Simulation summary

trigonal K3Cl2I in P-3m1, (11-20) slab, 4.6 Å thick film; N12-SX; electron affinity 1.31 eV
In4AlSb5 in I-4m2, (100) surface, 4.6 Å film; HSE06; electron affinity 3.60 eV
In2S2Se, sheet; MS0; electron affinity 5.82 eV
orthorhombic LiSrAs in Pnma, (010) slab, 9.0 Å thick film; HSE06; electron affinity 1.83 eV
monoclinic BaSrCrO4 in P21/m, (010) slab, 11.5 Å thick film; r²SCAN; electron affinity 2.28 eV
B5As3Sb2 in C2, (100) surface, 7.8 Å film; r2SCAN+D3(BJ); electron affinity 4.91 eV
PbS2 in Pa-3, (001) surface, 10.3 Å film; r²SCAN; electron affinity 3.17 eV
tetragonal Cd2SnSiP4 in I-4, (100) slab, 14.4 Å thick film; PBEsol; electron affinity 4.07 eV
rhombohedral CoI3 in R-3, 2D sheet, 1-layer slab; LDA; electron affinity 4.82 eV
TiCrCl6, sheet; PBEsol+SOC; electron affinity 5.08 eV
ZrTiO4 in P2/c, (010) surface, 5.1 Å film; LAK; electron affinity 4.19 eV
triclinic Y3CuO6 in P-1, (110) slab, 8.6 Å thick film; HSE06; electron affinity 4.12 eV
rhombohedral Rb2K2CdP2 in R-3m, (11-20) slab, 8.7 Å thick film; r2SCAN+D3(BJ); electron affinity 2.15 eV
Al3BN2P2 in P3m1, (11-20) surface, 8.2 Å film; PBEsol; electron affinity 3.80 eV
Cs2ThI6 in P-3m1, (10-10) surface, 7.2 Å film; r²SCAN; electron affinity 2.33 eV
orthorhombic MgCd2S2Se in Imm2, (100) slab, 4.1 Å thick film; HISS; electron affinity 3.24 eV
trigonal Mn2NiO8 in P-3, 2D sheet, 3-layer-thick film; HISS; electron affinity 7.09 eV
Mg2VI6 in P-31m, sheet, 2 layers; HSE06+D3; electron affinity 2.50 eV
In2TeS in Pmn21, (110) surface, 6.3 Å film; r²SCAN; electron affinity 3.49 eV
theta-aluminum oxide, (100) slab, 11.5 Å thick film; LDA; electron affinity 2.75 eV [experiment: Al2O3 (phase not stated): electron affinity 1.92 eV]
rhombohedral CdHg3ZnTe5 in R3m, (11-20) slab, 4.5 Å thick film; r²SCAN; electron affinity 3.49 eV
orthorhombic ordered Sn0.5Ge0.5 in Pmma, (001) slab, film thickness: 6.2 Å, termination: H; LDA; electron affinity 4.08 eV
beta-silver gallium oxide, (100) slab, 5.5 Å thick film; r2SCAN+rVV10; electron affinity 4.94 eV
monoclinic CsMoO3 in P21/m, (110) slab, 8.0 Å thick film; PBEsol; electron affinity 2.61 eV